γ′-TiCo3, biaxially strained by +2.4% in the (110) plane
functional: MEAM (force field)
ΔE vs. the undeformed cell: 14.27 meV per atom
mean in-plane stress σ_∥ (positive = tensile): 7.909 GPa